DFT results

Calculations on an ordered monolayer of the thiol C11H25NS (R-SH → RS* + ½ H2, R = 11-aminoundecyl) on adsorbate-free Cu(100) surface (grafting density 5.26 molecules/nm², 2 per simulation cell) with rev-vdW-DF2 (remark: without the metal adatoms that real thiolates bind) yield a number of gauche torsions along the tails, N_g of 0 per cell, a mean number of surface anchoring bonds of 4 per molecule and an average S(molecule)–Cu(surface) bond distance of 2.41 Å.
Calculations on an ordered monolayer of the phosphonic acid C11H25O4P (R-PO(OH)2 → RPO3H* + ½ H2, R = 11-hydroxyundecyl) on adsorbate-free Ta(110) surface (grafting density 3.72 molecules/nm², 2 per simulation cell) with rev-vdW-DF2 yield a number of gauche torsions along the tails, N_g of 0 per cell, a mean number of surface anchoring bonds of 3.5 per molecule and an average O(molecule)–Ta(surface) bond distance of 2.30 Å.
With rev-vdW-DF2, we obtain for an ordered monolayer of the alkyne C14H26 (R-C≡CH → RCC* + ½ H2, R = dodecyl) on pristine RuAl(110) (grafting density 3.99 molecules/nm², 1 per simulation cell) (remark: r2SCAN+rVV10's magnetism here may be an artefact) a number of gauche torsions along the tails, N_g of 0 per cell, a mean number of surface anchoring bonds of 6 per molecule, an average C(molecule)–Al(surface) bond distance of 2.04 Å and an average C(molecule)–Ru(surface) bond distance of 2.17 Å.
With rev-vdW-DF2, we obtain for an ordered monolayer of the carboxylic acid C12H24O3 (R-COOH → RCOO* + ½ H2, R = 11-hydroxyundecyl) on adsorbate-free Pt(111) surface (grafting density 5 molecules/nm², 1 per simulation cell) a number of gauche torsions along the tails, N_g of 0 per cell, a mean number of surface anchoring bonds of 2 per molecule and an average O(molecule)–Pt(surface) bond distance of 2.12 Å.
With rev-vdW-DF2, we obtain for an ordered monolayer of the phosphonic acid C11H26NO3P (R-PO(OH)2 → RPO3H* + H*, R = 11-aminoundecyl, H* on a surface anion) on bare (1̄11) surface of the monoclinic polymorph of ZrO₂ (grafting density 2.25 molecules/nm², 1 per simulation cell) (remark: protons moved, so the layer isn't quite the equation's product) a number of gauche torsions along the tails, N_g of 0 per cell, a mean number of surface anchoring bonds of 3 per molecule and an average O(molecule)–Zr(surface) bond distance of 2.19 Å.
Calculations on an ordered monolayer of the phosphonic acid C12H27O3P (R-PO(OH)2 → RPO3H* + ½ H2, R = dodecyl) on pristine NiAl(110) (grafting density 3.46 molecules/nm², 2 per simulation cell) with rev-vdW-DF2 yield a number of gauche torsions along the tails, N_g of 0 per cell, a mean number of surface anchoring bonds of 2 per molecule and an average O(molecule)–Al(surface) bond distance of 1.90 Å.
Calculations on an ordered monolayer of the thiol C11H22S (R-SH → RS* + H*, R = undec-10-enyl, H* on a surface anion) on bare rutile SnO2(110) (2.33 molecules per nm², 1 per cell) with rev-vdW-DF2 (remark: sensitive to the slab's thickness) yield a number of gauche torsions along the tails, N_g of 0 per cell, a mean number of surface anchoring bonds of 1 per molecule and a distance from the adsorbed molecule's S to the surface Sn it is bonded to of 2.51 Å.
With rev-vdW-DF2, we obtain for an ordered monolayer of the amine C10H6F17N (R-NH2 → RNH2*, R = 1H,1H,2H,2H-perfluorodecyl) on adsorbate-free Ag(111) surface (grafting density 2.78 molecules/nm², 1 per simulation cell) a number of gauche torsions along the tails, N_g of 0 per cell, a mean number of surface anchoring bonds of 1 per molecule and a distance from the adsorbed molecule's N to the surface Ag it is bonded to of 2.46 Å.
Calculations on an ordered monolayer of the carboxylic acid C11H5F17O2 (R-COOH → RCOO* + H*, R = 1H,1H,2H,2H-perfluorodecyl, H* on a surface anion) on bare β-Ga2O3(010) (1.46 molecules per nm², 1 per cell) with rev-vdW-DF2 yield a number of gauche torsions along the tails, N_g of 0 per cell, a mean number of surface anchoring bonds of 2 per molecule and an average O(molecule)–Ga(surface) bond distance of 1.94 Å.
Calculations on an ordered monolayer of the aminosilane C15H36N2Si (O-H* + R-SiMe2(NMe2) → O-SiMe2R* + HNMe2, R = 11-aminoundecyl) on hydroxyl-covered (0001) plane of α-phase Al₂O₃ with 15.3 × 10¹⁴ bridging OH groups per cm² (grafting density 2.56 molecules/nm², 2 per simulation cell) with rev-vdW-DF2 yield a number of gauche torsions along the tails, N_g of 0 per cell, a mean number of surface anchoring bonds of 1 per molecule and an average Si(molecule)–O(surface) bond distance of 1.68 Å.
Calculations on an ordered monolayer of the carboxylic acid C11H5F17O2 (R-COOH → RCOO* + H*, R = 1H,1H,2H,2H-perfluorodecyl, H* on a surface anion) on bare rutile GeO2(110) (2.8 molecules per nm², 1 per cell) with rev-vdW-DF2 (remark: sensitive to the slab's thickness) yield a number of gauche torsions along the tails, N_g of 0 per cell, a mean number of surface anchoring bonds of 2 per molecule and an average O(molecule)–Ge(surface) bond distance of 2.01 Å.
Calculations on an ordered monolayer of the amine C12H27N (R-NH2 → RNH2*, R = dodecyl) on bare TiC(100) (5.36 molecules per nm², 1 per cell) with rev-vdW-DF2 yield a number of gauche torsions along the tails, N_g of 0 per cell, a mean number of surface anchoring bonds of 1 per molecule and a distance from the adsorbed molecule's N to the surface Ti it is bonded to of 2.35 Å.
Calculations on an ordered monolayer of the thiol C10H5F17S (R-SH → RS* + ½ H2, R = 1H,1H,2H,2H-perfluorodecyl) on adsorbate-free Pd(111) surface (grafting density 3.81 molecules/nm², 1 per simulation cell) with rev-vdW-DF2 (remark: r2SCAN+rVV10's magnetism here may be an artefact) yield a number of gauche torsions along the tails, N_g of 0 per cell, a mean number of surface anchoring bonds of 3 per molecule and an average S(molecule)–Pd(surface) bond distance of 2.43 Å.
Calculations on an ordered monolayer of the phosphonic acid C6H6F9O3P (R-PO(OH)2 → RPO3H* + H*, R = 1H,1H,2H,2H-perfluorohexyl, H* on a surface anion) on pristine AlN(101̄0) (grafting density 2.16 molecules/nm², 1 per simulation cell) with rev-vdW-DF2 (remark: protons moved, so the layer isn't quite the equation's product) yield a number of gauche torsions along the tails, N_g of 0 per cell, a mean number of surface anchoring bonds of 2 per molecule and an average O(molecule)–Al(surface) bond distance of 1.77 Å.
With rev-vdW-DF2, we obtain for an ordered monolayer of the carboxylic acid C12H22O2 (R-COOH → RCOO* + H*, R = undec-10-enyl, H* on a surface anion) on bare anatase TiO2(101) (5.17 molecules per nm², 2 per cell) a number of gauche torsions along the tails, N_g of 0 per cell, a mean number of surface anchoring bonds of 1 per molecule and an average O(molecule)–Ti(surface) bond distance of 1.95 Å.
With rev-vdW-DF2, we obtain for an ordered monolayer of the phosphonic acid C18H39O3P (R-PO(OH)2 → RPO3H* + ½ H2, R = octadecyl) on bare WC(0001), ending in W (grafting density 4.55 molecules/nm², 1 per simulation cell) a number of gauche torsions along the tails, N_g of 0 per cell, a mean number of surface anchoring bonds of 3 per molecule and an average O(molecule)–W(surface) bond distance of 2.25 Å.
With rev-vdW-DF2, we obtain for an ordered monolayer of the sulfonic acid C18H38O3S (R-SO3H → RSO3* + ½ H2, R = octadecyl) on adsorbate-free Ir(111) surface (grafting density 3.93 molecules/nm², 1 per simulation cell) a number of gauche torsions along the tails, N_g of 0 per cell, a mean number of surface anchoring bonds of 2 per molecule and an average O(molecule)–Ir(surface) bond distance of 2.13 Å.